First-principles data

O3-NaCrO2 (R-3m), double counting: following, kelvin: 600 by r²SCAN+DMFT at 600 K -> magnetic-ion contribution to the states at the poorer edge of the DMFT gap (0 if there is no gap or a wide band sets it) 81 %
CdZn3Te4 (102) (I-42m, #121) by DFT (r2SCAN) -> IP 5.44 eV
calcium ferrite-type MgAl2O4 (Pnma) by DFT (r2SCAN) -> E_form -3.18 eV per atom [experimental value: MgAl2O4 (spinel, Fd-3m): formation enthalpy = -3.4044 eV/atom (298 K)]
black P (Cmce, #64) by r²SCAN+rVV10 -> net magnetic moment μ 0.00 μB per atom
Mg2CdZn2Te5 (I-4m2, #119) by DFT (r2SCAN) -> a-axis lattice thermal conductivity at 300 K (r2SCAN, phonon BTE) 7.14 W/(m·K), component of the lattice thermal conductivity tensor along b at 300 K (DFT-r2SCAN, BTE) 7.14 W/(m·K), κL along c at 300 K (r2SCAN-BTE) 4.11 W/(m·K), Λ at κ_cum/κL = 0.5 (r2SCAN phonon BTE, 300 K) 103.8 nm, direction-averaged phonon thermal conductivity of the isotopically pure crystal at 300 K from the Boltzmann transport equation with r2SCAN 6.31 W/(m·K), Γ_4ph/Γ_total of heat-carrying phonons at 300 K (r2SCAN, BTE) 19.5 %
Sr2IrO3 (Immm, #71) by DFT (r2SCAN) -> volume 15.1 Å^3/atom
MgCd2S3 (Cmc21), (100) surface by DFT (r2SCAN) -> E_surf 0.45 J/m2
ZnBeO2 (Pna21, #33) by DFT (r2SCAN) -> E_form -2.28 eV per atom
TlYS2 (R-3m) by DFT (r2SCAN) -> computed minimum direct band gap 2.96 eV
K3NO4 (Pnma, #62) by hybrid DFT (HSE06) -> E_form -1.04 eV per atom
La2GeSi2 (Cmcm) by r²SCAN+rVV10 -> E_form -0.82 eV per atom
La4Bi2Te (I4/mmm, #139) by DFT-PBEsol -> volume 33.5 Å^3/atom
Ba3Sc2O5Cl2 (I4/mmm) by AMSET (on r²SCAN's bands) -> photodiode electron mobility μn 26.9 cm2/V·s, photodiode hole mobility μh 3.5 cm2/V·s
B33 HfNi (Cmcm) by the bands' velocities (r²SCAN, with PBEsol's spin-orbit correction) -> Drude plasma energy at the r2SCAN level, with any correction for the spin-orbit interaction 3.74 eV
LuMoO4 (P2/c, #13), spin polarization neglected by r²SCANh -> volume 11.6 Å^3/atom
V3Re (Fm-3m) by DFT (r2SCAN) -> E_form -0.31 eV per atom
Sr3As4 (Fdd2, #43) by r²SCAN+rVV10 -> computed bandgap energy 0.83 eV
CaMnSnO4 (Pmc21), (010) surface by r²SCAN+U -> IP 4.55 eV
Ni9SiSb2 (R-3m, #166) by DFT (r2SCAN) -> mass per unit volume 9.31 g cm⁻³, formation energy with respect to competing phases 73 meV atom⁻¹, E_coh 4.46 eV per atom, DOS(EF) 0.50 per eV per atom
Ba4Ta2O9 (0001) (P-3c1, #165) by DFT (r2SCAN) -> IP 2.00 eV
LaPS (Pnma, #62) by DFT (r2SCAN) -> G 44 GPa, Young's modulus E 109 GPa
Li3Ni4CoO8 (C2/m, #12) by DFT (r2SCAN) (remark: only rough, in a semimetal) -> ωp,mid/ωp,max (principal values) 0.96
Cd4TeS3 (I-42m, #121) by r²SCAN+rVV10 -> mass per unit volume 5.14 g cm⁻³, formation energy with respect to competing phases 23 meV atom⁻¹, E_coh 2.83 eV per atom
ZrNb2C3 (Immm, #71) by revTPSS -> volume 11.7 Å^3/atom